Within HSE, the Na–Ti complex (NaMg–TiMg) in cubic MgO [Fm$\bar{3}$m] (charge -1, spin 1, about C2v symmetry, nucleus: Ti with 6 O at 2.13 to 2.20 Å, part of the defect and with the most spin) (remark: transition-metal guests' couplings missed their lab check; the orbital term is left out, and may be large) is found to have a ⁴⁷Ti anisotropic hyperfine coupling b (A∥ = a + 2b) of -7.54 MHz.
Within r2SCAN+rVV10, the reaction Mg-O-H* + GaMe3 → Mg-O-GaMe2* + CH4 (next cycle's ligand exchange; following O-H* + MgCp2 → O-Mg(C5H5)* + CpH and then O-Mg(C5H5)* + H2O → O-Mg(OH)* + CpH; the grafted Mg is bonded to two O and one OH of the surface) on α-cristobalite SiO2(101) with 4.9 single silanols per nm² (1.63 nm² cell) (remark: not checked against measurements; the starting surface has a lower form) is found to have a reactant adsorption energy (negative if bound) of -1.31 eV, an energy of reaction ΔE$_{r}$ (reactants and products both separated) of -1.24 eV, a net energy change for adsorption plus surface reaction, starting from separated reactants and excluding product desorption of -1.35 eV and a ΔE$_{des}$ (gaseous product) of 0.11 eV.